Simulation summary

[rev-vdW-DF2] CH3CH2CH3* dissociation to CH3CH2CH2* + H* at the (111) surface of copper (remark: this method missed its lab check): forward activation barrier from the adsorbed reactant = 1.49 eV, transition-state level on the energy profile, with the gas-phase reactant as zero = 1.19 eV
[harmonic transition-state theory on RPBE//rev-vdW-DF2] CH3F* dissociation to CH3* + F* at the (111) surface of rhodium (remark: only an estimate, as no saddle converged; the reactant is unbound in this method, so this means little): log10 k_fwd (s⁻¹) at 200 °C = -1.7, log10 k_fwd (s⁻¹) at 300 °C = 0.5, log10 k_fwd (s⁻¹) at 400 °C = 2.1
[CCSD(T)//PBE0-D3(BJ)] gas-phase reaction AuMe(SMe2) → AuMe + Me2S: bond dissociation energy at 298 K (as an enthalpy) = 127.9 kJ mol⁻¹
[RPBE//rev-vdW-DF2] the reaction SiI* → I* + Si* on Mo/Si-terminated tetragonal MoSi2(110) (remark: no saddle, as the path falls straight to the products): E_a along the proposed path (from the adsorbed reactant) = 0.08 eV
[r2SCAN] Ga-Zn-O in the amorphous phase (Ga:Zn at. ratio 1:2), O atom (neighbours Ga at 1.87 Å (which has 3 O), Zn at 1.94 Å (5 O), Zn at 2.02 Å (4 O), Zn at 2.32 Å (4 O); 2.11 Å from the defect) at an O vacancy holding one H (charge 0; as H on metal; the missing O was bonded to 1 Ga and 2 Zn; nearest metals Zn at 1.4 Å, Zn at 2.0 Å, Ga at 2.6 Å, Ga at 3.2 Å and Zn at 3.5 Å) (remark: not checked against measurements; a learned potential made the glass; this form is never the stable one in HSE06): isotropic ¹⁷O hyperfine constant a_iso = -26.1 MHz, smallest-magnitude principal value of the ¹⁷O hyperfine tensor = -12.8 MHz, intermediate-magnitude principal component of the oxygen-17 hyperfine interaction = -13.1 MHz, ¹⁷O hyperfine coupling A_zz (largest-magnitude principal value) = -52.3 MHz
[r2SCAN] an extra Ru atom in amorphous SiO2 with one OH group to six Si, charge +1, mean over cells (remark: the glass is a bond-switching model; an electronic state is unsure): Ru Bader charge, transition-state configuration of migration = 0.88 e, transition-state total magnetic moment for migration = 3 μ_B, shortest interatomic distance to Ru at the migration transition state = 2.07 Å, strain energy of the glass at the transition state of migration = 1.35 eV
[scalar-relativistic PBE0] single gas-phase pair of neutral Be and Cs atoms, lowest electronic state found, relative to the separate atoms (remark: not checked against measurements): interaction potential at an internuclear distance of 0.9 Å = 86.80 eV, interaction potential at an internuclear distance of 1 Å = 60.89 eV, interaction potential at an internuclear distance of 1.1 Å = 42.93 eV, interaction potential at an internuclear distance of 1.2 Å = 30.19 eV, interaction potential at an internuclear distance of 1.3 Å = 21.20 eV, interaction potential at an internuclear distance of 1.4 Å = 14.95 eV
[optB88-vdW//rev-vdW-DF2] reaction Ni(iPr-dad)2* → Ni(CH3CH(CH3)NCHCHNC(CH3)CH3)(iPr-dad)* + H* on Al/Ni-terminated NiAl(110) precovered with 12.2 Al per nm², 1.64 nm² cell, iPr-dad: 1,4-diisopropyl-1,4-diazabutadiene (remark: the same calculation in rev-vdW-DF2 missed its lab check on clean surfaces' barriers; it binds differently on the clean surface): E_TS(covered) − E_TS(clean), both relative to the gas phase = 0.01 eV
[PBEsol on HSE06 geometries] Si, niobium at an interstitial site (Nb_{i}), charge +2, spin 3/2, about Td symmetry, nucleus: Si with 4 Si at 2.35 to 2.36 Å, 4.54 Å from the atom with the most spin, mean of 12 alike (remark: sensitive to the k-mesh): net unpaired spin inside the atomic Voronoi polyhedron = 0.012 electrons
[r2SCAN+rVV10] free-standing TiO2 in the rutile structure (P42/mnm, (001) slab, thickness = 10 cation layers), 2×2 cell, with 4 H2O taken up on each face per 84 Å² cell (remark: not checked against measurements): mean cation q_Bader (cation layer 1 from the surface, two-face average) = 2.30 e, mean cation q_Bader (cation layer 2 from the surface, two-face average) = 2.35 e, mean cation q_Bader (cation layer 3 from the surface, two-face average) = 2.35 e, mean cation q_Bader (cation layer 4 from the surface, two-face average) = 2.36 e, mean cation q_Bader (cation layer 5 from the surface, two-face average) = 2.36 e
[r2SCAN + a Boltzmann size-effect model] B2 RuAl (Pm-3m, No. 221), (001) top surface, current along [100], single crystal with fully diffuse surfaces (remark: not checked against measurements; its bulk resistivity comes from a calculation that missed its lab check): 295 K resistivity of a square nanowire, 5 nm × 5 nm cross-section = 14.3 uOhm cm, 295 K resistivity of a square nanowire, 10 nm × 10 nm cross-section = 10.4 uOhm cm, 295 K resistivity of a square nanowire, 20 nm × 20 nm cross-section = 8.49 uOhm cm
[LAK ΔSCF on r2SCAN geometries] In-Ga-Zn oxide (amorphous, 1:2:1 metal atomic ratio), Ga atom (neighbours O at 1.79, 1.83, 1.88 and 1.90 Å; nearest metal In at 2.91 Å), defect-free, quenched sample 3 (remark: not checked against measurements; a learned potential made the glass): core-electron binding energy shift ΔCEBE of Ga 2p from the Ga mean in the defect-free film = -0.04 eV
[r2SCAN] amorphous Ga2O3, O atom (bonded to 3 Ga; 2.73 Å from the defect) at an O vacancy holding one H (charge -1; as H on metal; the missing O was bonded to 4 Ga; nearest metals Ga at 1.2 Å, Ga at 1.5 Å, Ga at 3.2 Å, Ga at 3.4 Å and Ga at 3.4 Å) (remark: not checked against measurements; a learned potential made the glass; metals trap two of the electrons, and in HSE06 such forms are almost never as stable as charge +1; without the cell's charged background, about 0.2 eV higher per unit of positive charge; with the core hole its sign may differ): initial-state O 1s core-level shift (CLS) from the mean O binding energy in the defect-free film = -0.44 eV, defect-induced initial-state shift in the O 1s binding energy of the same atom = 0.02 eV
[r2SCAN+rVV10] initially bare monoclinic HfO2(-111), after replacing 5.3 O per nm² by 2 Cl each, removal of one surface atom as HfCl4(g), 1.31 nm² cell (remark: not checked against measurements; a rebuilt layer, which a real surface needn't reach; an upper bound): E_removal (easiest site found, any ligands from the surface) = 1.32 eV
[r2SCAN] amorphous In-Ga oxide (In:Ga = 3:1), O atom (bonded to 4 In; 2.51 Å from the defect) at an O vacancy holding two H (charge 0; as two H on metals; the missing O was bonded to 2 In and 2 Ga; nearest metals Ga at 2.1 Å, In at 2.1 Å, Ga at 2.2 Å, In at 2.5 Å and Ga at 3.3 Å) (remark: not checked against measurements; a learned potential made the glass; with the core hole its sign may differ): initial-state O 1s core-level shift (CLS) from the mean O binding energy in the defect-free film = 0.06 eV, defect-induced initial-state shift in the O 1s binding energy of the same atom = -0.05 eV
[ωB97M-V//ωB97X-D3(BJ)] bond cleavage in gaseous SiCl3(NiPr2)⁻ yielding SiCl2(NiPr2)⁻ and a neutral Cl atom (remark: not checked against measurements): energy of dissociation at 0 K = 2.54 eV
[PBEsol] hydroxylated monoclinic ZrO2(-111) with terminal OH, bridging OH and H2O densities of 2.3, 2.3 and 2.3 nm⁻² respectively, band of the O-H stretch of OH bonded to Zr (3 modes per cell), 1.3 nm² cell: mean bond distance of the stretching bonds = 0.973 Å
[HSE06 on r2SCAN+rVV10 geometries] Pca2₁ ZrO2 with In on 6.25% and Nb on 6.25% of the cation sites, stress-free, one quasi-random Zr28In2Nb2O64 cell (remark: not checked against measurements): calculated E_gap (counting any defect levels) = 4.70 eV
[r2SCAN on HSE06 geometries] beta-Si3N4 (P63/m), P on Si's site next to P on Si's site, charge -1, spin 1/2, about C1 symmetry, nucleus: Si with 4 N at 1.72 to 1.74 Å, 2.59 Å from the atom with the most spin (remark: this charge is never the stable one; the isotropic part lacks core polarization): isotropic part of the ²⁹Si hyperfine tensor = -10.4 MHz, ²⁹Si anisotropic hyperfine parameter b (with A∥ = a + 2b) = -2.19 MHz
[rev-vdW-DF2] an adatom of Se on free-standing monolayer 1T-ZrSe2 (remark: depends on the cell's size; not checked against measurements): binding energy of the free neutral atom to the sheet (positive if bound) = 2.18 eV
[harmonic transition-state theory on optB88-vdW//rev-vdW-DF2] H2_ads + Br_ads -> HBr_ads + H_ads on Al3Ta(110) (Al-terminated) (remark: the same calculation in rev-vdW-DF2 missed its lab check on barriers): log10 k_fwd (s⁻¹ per site, unit coverages) at 200 °C = -6.4, log10 k_fwd (s⁻¹ per site, unit coverages) at 300 °C = -3.5, log10 k_fwd (s⁻¹ per site, unit coverages) at 400 °C = -1.5, log₁₀(k_−1/s⁻¹), reverse step, per site with θ = 1 for each reacting adsorbate, T = 300 °C = 12.3
[PBEsol (partly with r2SCAN force constants) + T-matrix and Boltzmann transport] 4H-SiC, zirconium substitutional on silicon (ZrSi), 4H polytype, quasi-cubic (k) Si site, neutral, 1e20 defects/cm³ (remark: the same calculation in r2SCAN missed its lab check; from a small supercell, whose images affect the defect strongly): mean phonon relaxation rate due to defect scattering at 2 THz = 1.3 ns⁻¹, mean phonon relaxation rate due to defect scattering at 3 THz = 17 ns⁻¹, mean phonon relaxation rate due to defect scattering at 4 THz = 390 ns⁻¹, mean phonon relaxation rate due to defect scattering at 6 THz = 110 ns⁻¹, mean phonon relaxation rate due to defect scattering at 8 THz = 85 ns⁻¹, mean phonon relaxation rate due to defect scattering at 12 THz = 69 ns⁻¹
[r2SCAN+rVV10] bixbyite In2O3(111) ALD starting surface with 3.4 bridging hydroxyls (OH) per nm², reaction O-H* + Si2Cl6 → O-Si(SiCl3)Cl2* + HCl (first ligand exchange; SiCl3 = trichlorosilyl), 1.78 nm² cell (remark: this method missed its lab check on barriers; other bonds change too): activation barrier relative to the adsorbed state = 0.49 eV, apparent activation energy (TS relative to the separated reactants) = -1.11 eV, E_a,overall incl. desorption (largest energy increase from any state to a later one) = 0.60 eV
[optB88-vdW//rev-vdW-DF2] reaction Co(EtCp)2(g) + 5 H2(g) → Co(s) + 7 C2H4(g) (remark: this method missed its lab check, putting depositions too far uphill): reaction energy without zero-point or thermal corrections = 1.72 eV, free energy change of the reaction at 200 °C, 1 bar of each gas = 0.57 eV, free energy change of the reaction at 300 °C, 1 bar of each gas = 0.22 eV, free energy change of the reaction at 400 °C, 1 bar of each gas = -0.10 eV
[PBEsol] F at the Σ5 (210)[001] symmetric tilt grain boundary in bcc Mo, one solute atom per 0.89 nm² (remark: the same calculation in r2SCAN missed its lab check): segregation energy at the most stable site, relative to a substitutional site in bulk Mo (negative = favorable segregation) = -2.51 eV
[rev-vdW-DF2] Ir(acac)3* decomposition to Ir(acac)2* and acac* over Ir(111), acac: acetylacetonate (remark: this method missed its lab check; the barrier may be far too high, as the path may not begin at the reactant's lowest pose; DFT didn't follow the whole path): forward activation barrier from the adsorbed reactant = 1.40 eV, transition-state level on the energy profile, with the gas-phase reactant as zero = -0.82 eV
[ωB97M-V/SMD//B3LYP-D4 with 12 explicit outer waters] [CdF(H2O)5]⁺ dissolved in water, octahedral, singlet: sum of IAO charges on the outer-shell water molecules = 0.29 e
[PBEsol ΔSCF on r2SCAN+rVV10 geometries] bare (110) face of InP, C atom (bonded to O and 2 C; one of 2 alike) of intact adsorbed acetylacetone (enol), coverage 0.68 per nm² (remark: not checked against measurements; less sure, as electrons probably drifted into a level that the hole pulls down): C 1s core-level shift relative to C bonded to O and 2 C in gas-phase Hacac (heavy-atom neighbors at 1.25, 1.43 and 1.50 Å) = -1.12 eV
[ωB97M-V//ωB97X-D3(BJ)] the gas-phase reaction HfCl4 + cyclo[NHSiH2NHSiH2] → Hf(NHSiH2NHSiH2Cl)Cl3, second reactant: a molecular model of a silazane ring of two Si; surface modeled: silicon nitride (remark: not checked against measurements; a structure keeps a stray imaginary mode): enthalpy barrier at 298 K with respect to the free reactants on the singlet potential energy surface = -23.0 kJ mol⁻¹
[PBEsol on HSE06 geometries] ZnO, nitrogen at an interstitial site (N_{i}), charge +2, spin 1/2, about Cs symmetry, nucleus: Zn with 4 O at 1.93 to 2.15 Å, 2.88 Å from the atom with the most spin, mean of 2 alike (remark: this charge is never the stable one): ⁶⁷Zn electric quadrupole coupling e²qQ/h = 33.8 MHz, net unpaired spin inside the atomic Voronoi polyhedron = 0.012 electrons
[harmonic transition-state theory on optB88-vdW//rev-vdW-DF2] dissociation of adsorbed HI into H* and I* on Ru(0001) at an I precoverage of 5.9 nm⁻², 1.02 nm² cell (remark: the same calculation in rev-vdW-DF2 missed its lab check on clean surfaces' barriers; any barrier to entering the layer is left out; the saddle is mainly another motion than the bond's breaking): base-10 logarithm of the reaction probability per incident gas molecule at 300 °C, if not blocked by the layer = 0.0
[HSE06] silicon-doped tetragonal HfO2 (P42/nmc) at 12.5% cation substitution, dopants stacked in consecutive adjacent cation planes normal to the polar structure's b axis, stress-free, Hf28Si4O64 cell (remark: not checked against measurements): calculated E_gap (counting any defect levels) = 5.98 eV